According to DFT-LDA, ZrPtNi4 (F-43m) (at 2.5 GPa) has a DOS within ~0.2 eV of E_F of 1.010 states/eV per atom.
At the r2SCAN-L level, TiRh5 (Cmmm) shows a DOS within ~0.2 eV of E_F of 1.118 states/eV per atom.
At the GGA-PBEsol level, orthorhombic Ta-V compound Ta2V3 (Fmmm) shows a DOS within ~0.2 eV of E_F of 1.354 states/eV per atom, a Voigt–Reuss–Hill shear modulus of 28.48 GPa, an isotropic Young's modulus in the Voigt–Reuss–Hill (VRH) scheme of 81.52 GPa, a Poisson's ratio (Voigt–Reuss–Hill average) of 0.431, an isotropic aggregate V_P of 4.527 km/s and a polycrystalline shear wave velocity of 1.577 km/s.
According to GGA-PBEsol, LaCuAl3 (I4mm) (on the lattice of LaAuAl3) has a DOS within ~0.2 eV of E_F of 0.293 states/eV per atom, an isotropically averaged Drude plasma energy of 4.124 eV, an unscreened plasma energy in the basal plane of 4.354 eV, an ω_p ∥ c of 3.618 eV, a bulk resistivity × MFP, directional mean of 20.63 10⁻¹⁶ Ω m² and an ab-plane ρ × λ of 18.96 10⁻¹⁶ Ω m².
At the HSE level, LaY2ZrO (P4/mmm) shows a DOS within ~0.2 eV of E_F of 0.892 states/eV per atom.
According to LAK, hexagonal Mo3Ti3Ge2Si (P-62m) (+2% [0001] uniaxial strain) has a DOS within ~0.2 eV of E_F of 0.815 states/eV per atom, an E_strain of 3.509 meV per atom and a stress along the uniaxial loading direction (positive for tension) of 3.680 GPa.
According to BEEF-vdW, tetragonal W-Ir-Co compound W2IrCo (P4/mmm) has a DOS within ~0.2 eV of E_F of 0.626 states/eV per atom, a mean magnitude of the group velocity on the Fermi surface of 4.874 10⁵ m/s, an isotropically averaged Drude plasma energy of 6.013 eV, an unscreened plasma energy in the basal plane of 6.465 eV, an ω_p ∥ c of 4.989 eV and a bulk resistivity × MFP, directional mean of 8.579 10⁻¹⁶ Ω m².
At the HSE level, orthorhombic Nb-W-Mo compound Nb2WMo (Cmm2) shows a DOS within ~0.2 eV of E_F of 0.573 states/eV per atom and a mean magnitude of the group velocity on the Fermi surface of 6.389 10⁵ m/s.
At the optB86b-vdW level, tetragonal silver copper iodide AgCu2I4 (P-42m) ((001) in-plane biaxial strain of +2.4%) (remark: doubtful: the average over energy may be far from the value at the Fermi level itself, and can even change the other way) shows a DOS within ~0.2 eV of E_F of 0.803 states/eV per atom.
According to GGA-PBEsol, tetragonal Sc-Ru-Ag compound Sc3RuAg2 (P4/mmm) (in the Sc3RuPt2 lattice) has a DOS within ~0.2 eV of E_F of 0.638 states/eV per atom, an isotropically averaged Drude plasma energy of 5.207 eV, an unscreened plasma energy in the basal plane of 4.990 eV, an ω_p ∥ c of 5.616 eV, a bulk resistivity × MFP, directional mean of 9.739 10⁻¹⁶ Ω m² and an ab-plane ρ × λ of 10.35 10⁻¹⁶ Ω m².
According to BLYP, rhombohedral Zr3BN (R-3) has a DOS within ~0.2 eV of E_F of 0.742 states/eV per atom.
According to HSE, rhombohedral Ti2GeN (R-3m) has a DOS within ~0.2 eV of E_F of 0.455 states/eV per atom and a mean magnitude of the group velocity on the Fermi surface of 5.400 10⁵ m/s.
At the HSE level, tetragonal palladium silver gallium phosphide Pd4AgGaP (P4/mmm) (in the Pd4CuGaP lattice) shows a DOS within ~0.2 eV of E_F of 0.388 states/eV per atom.
At the OFR2 level, CoNiCuAl2 (P3m1) shows a DOS within ~0.2 eV of E_F of 0.565 states/eV per atom.
According to DFT-LDA, tetragonal Sb (I4/mmm) has a DOS within ~0.2 eV of E_F of 0.651 states/eV per atom and a mean magnitude of the group velocity on the Fermi surface of 14.24 10⁵ m/s.
At the r2SCAN+D3(BJ)-ATM level, YGe3 (Cmcm) (-2% uniaxial strain along [010]) shows a DOS within ~0.2 eV of E_F of 0.304 states/eV per atom, an E_strain of 3.434 meV per atom and a stress along the uniaxial loading direction (positive for tension) of -2.723 GPa.